r2SCAN predicts that an O atom (bonded to 1 Ga and 2 Zn; to 1 Ga and 3 Zn without the defect; 1.85 Å from the defect) at an O vacancy (charge +2; the missing O was bonded to 2 Ga and 2 Zn; nearest metals Zn at 2.1 Å, Ga at 2.5 Å, Ga at 2.6 Å, Ga at 2.6 Å and Zn at 2.7 Å) in amorphous oxide of Ga and Zn in the atomic ratio 1:2 (remark: such values missed their lab check; a learned potential made the glass) has a C_Q(¹⁷O) of 4.95 MHz and a η$_Q$ of 0.13.
r2SCAN gives an O atom (bonded to 2 In and 1 Ga; 2.87 Å from the defect) at an O vacancy with one H 2.8 Å away (charge -1; as H on metal; the missing O was bonded to 4 In; the metals nearest to the vacant site are In at 1.7 Å, In at 2.0 Å, In at 2.2 Å, In at 2.4 Å and Ga at 3.4 Å) in amorphous mixed oxide of indium, gallium and zinc in the atomic proportions 3:2:1 (remark: such values missed their lab check; a learned potential made the glass; it may ionize in a larger cell; metals trap two of the electrons, and in HSE06 such forms are almost never as stable as charge +1) a C_Q(¹⁷O) of 5.82 MHz and a η$_Q$ of 0.26.
LAK on r2SCAN geometries gives an O atom (neighbours In at 2.12 Å (which has 5 O), In at 2.13 Å (5 O), In at 2.42 Å (5 O), In at 2.49 Å (6 O); 2.44 Å from the defect) at an O vacancy (charge +2; the missing O was bonded to 4 In; nearest metals In at 2.4 Å, In at 2.4 Å, In at 2.7 Å, In at 2.9 Å and Zn at 3.6 Å) in amorphous oxide of In and Zn in the atomic ratio 2:1 (remark: such values missed their lab check; a learned potential made the glass) a C_Q(¹⁷O) of 4.23 MHz and a η$_Q$ of 0.29.
HSE06 on r2SCAN geometries predicts that an O atom (bonded to 2 Ga and 2 Zn at 1.88 to 2.30 Å) in amorphous oxide of Ga and Zn in the atomic ratio 5:1 (pristine, quenched model 5) (remark: such values missed their lab check; a learned potential made the glass) has a C_Q(¹⁷O) of -3.33 MHz.
HSE06 on r2SCAN geometries gives an O atom (bonded to 3 Ga at 1.83 to 2.16 Å) in a-Ga$_2$O$_3$ (pristine, quenched model 5) (remark: such values missed their lab check; a learned potential made the glass) a C_Q(¹⁷O) of 6.27 MHz.
HSE06 on r2SCAN geometries gives an O atom (bonded to 3 In and 1 Zn; 2.96 Å from the defect) at two interstitial H from a split H2 (charge 0; as one H on metal and a hydroxyl; the metals nearest to either H are In at 1.8 Å, Zn at 2.3 Å, Zn at 2.4 Å, In at 2.8 Å and In at 2.8 Å) in amorphous oxide of In and Zn in the atomic ratio 5:1 (remark: such values missed their lab check; a learned potential made the glass) a C_Q(¹⁷O) of 2.59 MHz.
HSE06 on r2SCAN geometries predicts that an O atom (bonded to 1 In and 2 Ga at 1.83 to 2.24 Å) (the lower in coupling of 2 such) in amorphous oxide of In and Ga in the atomic ratio 1:1 (pristine, quenched model 7) (remark: such values missed their lab check; a learned potential made the glass) has a C_Q(¹⁷O) of 3.86 MHz.
LAK on r2SCAN geometries gives an O atom (bonded to 3 In and 1 Zn; 3.74 Å from the defect) at an O vacancy (charge 0; the missing O was bonded to 3 In and 1 Ga; nearest metals In at 1.7 Å, In at 2.3 Å, Ga at 2.5 Å, Ga at 2.8 Å and In at 2.8 Å) in amorphous mixed oxide of indium, gallium and zinc in the atomic proportions 2:3:1 (remark: such values missed their lab check; a learned potential made the glass) a C_Q(¹⁷O) of 1.33 MHz.
LAK on r2SCAN geometries predicts that an O atom (bonded to 3 In; 3.42 Å from the defect) at interstitial H (charge -1; as H on metal; nearest metals Ga at 1.6 Å, Zn at 1.8 Å, In at 2.5 Å, Zn at 2.7 Å and Ga at 3.1 Å) in amorphous In-Ga-Zn oxide (In:Ga:Zn = 4:1:1) (remark: such values missed their lab check; a learned potential made the glass; usually not the lowest form at this charge; includes a lasting rearrangement of the glass) has a C_Q(¹⁷O) of 4.91 MHz.
HSE06 on r2SCAN geometries gives an O atom (bonded to 1 Ga and 2 Zn; 3.39 Å from the defect) at interstitial H (charge -1; as H on metal; nearest metals Zn at 1.7 Å, Ga at 1.7 Å, Ga at 2.8 Å, Ga at 3.0 Å and Ga at 3.4 Å) in amorphous Ga-Zn oxide (Ga:Zn = 2:1) (remark: such values missed their lab check; a learned potential made the glass; usually not the lowest form at this charge) a C_Q(¹⁷O) of 5.44 MHz.
r2SCAN gives an O atom (bonded to 1 In and 2 Zn at 1.92 to 2.15 Å) in amorphous oxide of In and Zn in the atomic ratio 1:2 (pristine, quenched model 7) (remark: such values missed their lab check; a learned potential made the glass) a C_Q(¹⁷O) of 4.47 MHz and a η$_Q$ of 0.43.
HSE06 on r2SCAN geometries gives an O atom (bonded to 2 Ga and 1 Zn at 1.81 to 1.98 Å) in amorphous mixed oxide of indium, gallium and zinc in the atomic proportions 1:4:1 (pristine, quenched model 3) (remark: such values missed their lab check; a learned potential made the glass) a C_Q(¹⁷O) of 5.47 MHz.
r2SCAN gives an O atom (bonded to 3 In and 1 Ga; 3.96 Å from the defect) at interstitial H (charge -1; as a hydroxyl; nearest metals Ga at 2.4 Å, In at 2.5 Å, In at 2.7 Å, In at 2.9 Å and In at 3.0 Å) in amorphous oxide of In and Ga in the atomic ratio 2:1 (remark: such values missed their lab check; a learned potential made the glass; the structure isn't a minimum in HSE06; it may ionize in a larger cell; metals trap two of the electrons, and in HSE06 such forms are almost never as stable as charge +1) a C_Q(¹⁷O) of 3.69 MHz and a η$_Q$ of 0.24.
LAK on r2SCAN geometries gives an O atom (bonded to 3 Ga; 3.69 Å from the defect) at an O vacancy (charge 0; the missing O was bonded to 1 In and 2 Ga; nearest metals Ga at 1.3 Å, Ga at 1.8 Å, In at 2.4 Å, Ga at 3.3 Å and Ga at 3.6 Å) in amorphous oxide of In and Ga in the atomic ratio 1:5 (remark: such values missed their lab check; a learned potential made the glass) a C_Q(¹⁷O) of 5.08 MHz.
LAK on r2SCAN geometries gives an O atom (bonded to 2 In, 1 Ga and 1 Zn; 3.04 Å from the defect) at an O vacancy holding one H (charge -1; as H on metal; the missing O was bonded to 2 In and 2 Zn; nearest metals Zn at 1.7 Å, Zn at 1.9 Å, In at 2.4 Å, Zn at 2.5 Å and Ga at 3.2 Å) in amorphous mixed oxide of indium, gallium and zinc in the atomic proportions 3:1:1 (remark: such values missed their lab check; a learned potential made the glass; it may ionize in a larger cell; metals trap two of the electrons, and in HSE06 such forms are almost never as stable as charge +1; includes a lasting rearrangement of the glass) a C_Q(¹⁷O) of 1.74 MHz.
HSE06 on r2SCAN geometries predicts that an O atom (bonded to 1 In and 2 Ga at 1.86 to 2.15 Å) in a-InGaZnO$_4$ obtained at a quenching rate of 3 K ps⁻¹ (pristine, quenched model 6) (remark: such values missed their lab check; a learned potential made the glass) has a C_Q(¹⁷O) of 4.17 MHz.